DFT results

DD-RSH-CAM gives Ge at the Al position in LiAlSi2O6 (#21) (1 in 4) a calculated widest gap near the Fermi level of 4.949 eV, a calculated gap between filled and empty levels of 3.790 eV, a net spin moment of the cell of 1 μB and a largest spin moment on one atom of 0.302 μB. r²SCAN+D3(BJ)-ATM gives La at the Sr position in SrTiVO5 (strontium titanium vanadium oxide) (#15) (1 in 4) (remark: doubtful: it includes the strain energy of another functional's geometry) a substitution energy of -1.01 eV. HSE06 predicts that a neutral O vacancy (site 2 of 2) in HCrO2 (#9) (32-atom cell) has a calculated widest gap near the Fermi level of 2.016 eV, a calculated gap between filled and empty levels of 2.016 eV, a net spin moment of the cell of 0.000 μB and a largest spin moment on one atom of 2.924 μB. As measured, HCrO2 (phase not stated) has an optical gap of 3.0 eV (n-type inner layer of passive film on Cr, pH 8.5 buffer, photocurrent spectroscopy). HSE06 gives a neutral Ga-on-As antisite defect in Ba2GaAsP (#59) (30-atom cell) a density of states within about 0.4 eV of the Fermi level of 0.293 states/eV per atom. HSE06 predicts that a neutral Ge-on-Ga antisite defect (site 1 of 3) in Sr2ZnGa4Ge3 (strontium zinc gallium germanide) (#115) (40-atom cell) has a density of states within about 0.4 eV of the Fermi level of 0.232 states/eV per atom. r²SCAN predicts that a neutral Ca vacancy in intermetallic CaIr2Zn4 (#139) (28-atom cell, from the pure elements) has a formation energy of 0.97 eV. HISS gives a (110)-oriented surface of intermetallic MgSc5Ir4 (#123) (8.9 Å film) a calculated band gap of 0.00 eV. HSE06 predicts that Cd3Se2Te (#44) has a lattice constant a of 4.446 Å, a lattice constant b of 13.34 Å, a lattice constant c of 6.272 Å, a density of 5.562 g/cm³, a mean distance to the nearest neighbour of 2.688 Å and a shortest distance between two atoms of 2.663 Å. PBEsol predicts that the neutral B self-interstitial in Sc3Ir3BGe2 (#157) (27-atom cell) has a density of states within about 0.4 eV of the Fermi level of 0.301 states/eV per atom. r²SCAN gives Cd at the Ca position in Ca2PdZn4Si3 (calcium palladium zinc silicide) (#115) (1 in 8) a density of states within about 0.4 eV of the Fermi level of 0.300 states/eV per atom. LDA predicts that intermetallic V3Co (#223) has a density of states within about 0.4 eV of the Fermi level of 1.071 states/eV per atom. HSE06 predicts that a (110)-oriented surface of intermetallic PdNiCu (#107) (9.4 Å film) (remark: doubtful: the cells may be in different spin or electronic states, so their differences needn't come from the stated change) has a net magnetic moment of 0.34 μB per atom. SCAN+rVV10 predicts that a (001)-oriented surface of lead dioxide (PbO2) (#58) (8.5 Å film) has an ionization potential of 6.90 eV. HSE06 gives a (110)-oriented surface of carbon nitride imide (HC2N3) (3.9 Å film) an electron affinity of 3.19 eV. HSE06 predicts that HfVO4 (Pmc21) has a largest spin moment on one atom of 1.037 μB. PBEsol predicts that the neutral Ba self-interstitial in BaSrGa4O8 (barium strontium gallium oxide) (#162) (42-atom cell, from the pure elements) has a formation energy of 2.05 eV.